Calculated properties

We ran DFT (r2SCAN) on Mo_i in amorphous Y2O3 (+4 charge state, Fermi level at the middle of the gap, averaged over supercells using the most stable site in each) (remark: not checked against measurements; a learned potential made the glass; the glass settled further in some cells) and found that its solution energy (against bulk Mo) is 0.78 eV and its solution energy (against a free Mo atom) is -4.83 eV.
We ran PBEsol on r2SCAN geometries on Y diffusing by the vacancy mechanism in orthorhombic molybdenum mononitride (MoN) [Pnma] (Mo-site substitution plus Mo vacancy, b < c < a cell convention) (remark: the same calculation in r2SCAN missed its lab check; the perfect host can distort, which makes this less sure; a structure wasn't relaxed in its final electronic state) and found that its activation energy of diffusion at a fixed vacancy concentration is 2.75 eV.
When the bond-breaking step MoO2I2* → MoO2I* + I* on oxygen-precovered molybdenum (321), 10.8 O nm⁻² (1.11 nm² surface supercell) is calculated with harmonic transition-state theory on r2SCAN+rVV10//rev-vdW-DF2 (remark: the same calculation in rev-vdW-DF2 missed its lab check on clean surfaces' barriers; the layer rearranges into a higher form than its reference, and a lower one may exist; may be too fast, as any rise to the separated fragments isn't counted), the log10 of the reaction probability per collision from the gas (300 °C, if the layer doesn't block it) is 0.0.
When the reaction Co(tmeda)Cl2* → Co(CH3N(CH2)CH2CH2N(CH3)CH3)Cl2* + H* on Si-terminated CoSi2(111) precovered with 6.1 I per nm² (1.49 nm² cell, tmeda: tetramethylethylenediamine) is calculated with harmonic transition-state theory on optB88-vdW//rev-vdW-DF2 (remark: the same calculation in rev-vdW-DF2 missed its lab check on clean surfaces' barriers; an adsorbed state may be short-lived; the layer rearranges into a higher form than its reference, and a lower one may exist; the search may have missed a lower arrangement of the layer; the barrier may be too low, as DFT didn't follow the whole path; may be too fast, as any rise to the separated fragments isn't counted), the log10 of the forward rate constant in s⁻¹ (200 °C) is 0.3, the log10 of the forward rate constant in s⁻¹ (300 °C) is 2.5 and the log10 of the forward rate constant in s⁻¹ (400 °C) is 4.1.
We ran RPBE//r2SCAN+rVV10 on the removal of one surface atom as IrF6(g) on Ir(111) precovered with 0.25 ML O at fcc hollow sites in a (2×2) arrangement, plus 11.8 adsorbed F per nm² (surface unit cell of 1.02 nm²) (remark: not checked against measurements; a rebuilt layer, which a real surface needn't reach; an upper bound; r2SCAN+rVV10's magnetism here may be an artefact) and found that its removal energy (at the easiest site found, with any ligands taken from the surface) is 0.41 eV.
When a Si atom (bonded to 3 Si at 2.28 to 2.33 Å; 2.7 Å from the defect's centre; 2.2 Å into the Si from the interface) at C on Si's site with added H (charge -1; 3.8 Å into the Si from the interface) in a stack of SiO2 on (001)-oriented Si is calculated with PBEsol ΔSCF on HSE06 geometries (remark: atoms' shifts narrowly missed their lab check; one small model of the interface; the frozen core made Si's shifts 12% too large in test molecules), the core-level Si 2p binding-energy shift (relative to the mean line inside the Si without the defect) is -1.42 eV, the initial-state part of the Si 2p shift (relative to the mean line inside the Si without the defect) is -1.37 eV and the final-state (screening) part of the Si 2p shift (relative to the mean line inside the Si without the defect) is -0.05 eV.
When the W_i defect in cubic gallium monoarsenide (total magnetic moment 3 μB for q = +3 and 2 μB for q = +2) is calculated with DFT (r2SCAN) (remark: one charge would lose its carrier to a band; this method missed its lab check), the transition level above valence band (+3/+2) is -0.15 eV and the transition level below conduction band (+3/+2) is 1.11 eV.
When an O atom (bonded to H and C; donating an H bond to O) of intact adsorbed HCOOH on clean β-Ga2O3(010) slab (adsorbate coverage of 0.73 per nm²) is calculated with r2SCAN+rVV10 (remark: the surface is metastable, as it has a lower form; at best metastable, as a reacted form is lower; a bond of the surface opens), the bond length O-H is 1.01 Å, the bond length O-C is 1.34 Å, the hydrogen-bond length from H to its acceptor (donated to O) is 1.55 Å and the height above the adsorbate-free surface's top heavy atom is 1.9 Å.